Simulation summary

We ran DFT-PBEsol on the band of the bend of CH bonded to two C and Ru (mixed with the skeletal bend at CH bonded to two C and Ru; the 6th highest in wavenumber of 6 such; 5 modes per cell) at the reacting site before the step O-Ru(C5H5)(CO)2* + H2O → O-Ru(OH)(CO)2* + CpH (earlier: RuCpEt(CO)2 binds at O-H and loses Et as C2H6) on α-cristobalite SiO₂(101) surface with 4.9 single silanol groups per nm² (1.6 nm² surface cell) (remark: such values missed their lab check in r2SCAN+rVV10) and found that its intensity-weighted band centre (harmonic) is 815 cm-1.